First-principles data

Crystal, Space group, Case, Method, Result
monoclinic FeNiPdPt, P2/m, +3% uniaxial strain along [100], EAM (force field), volume 13.0 Å³/atom
tetragonal Ba2NbO6Sc, P4/mmm, -, B3LYP+D3(BJ)-ATM, computed band gap 2.08 eV
rhombohedral Cd3Hg3MgTe7, R3m, +1% biaxial strain in the (0001) plane, GGA-PBEsol, lattice constant a 4.647 Å; lattice constant c 77.84 Å; density 6.353 g/cm³; mean distance to the nearest neighbour 2.819 Å; shortest distance from Hg to its first shell of neighbours 2.827 Å; longest distance from Hg to its first shell of neighbours 2.837 Å
tetragonal CNNbZr, P4/mmm, -, rSCAN, density of states within about 0.2 eV of the Fermi level 0.361 states/eV per atom; mean Fermi velocity 7.858 10⁵ m/s